Computed values

Calculations on hydrogen substituting for oxygen (H_O) in amorphous InGaZnO₄ generated with a cooling rate of 270 K/ps (mean across sites) with r²SCAN + transition-state theory (remark: a learned potential made the glass; not checked against measurements; in r2SCAN it would probably ionise first at some sites) yield a log10 of the lowest-barrier hop's rate per second (charge +1, H moves among the metals, at 100 °C) of -5.2, a log10 of the lowest-barrier hop's rate per second (charge +1, H moves among the metals, at 250 °C) of 0.2 and a log10 of the lowest-barrier hop's rate per second (charge +1, H moves among the metals, at 400 °C) of 3.2.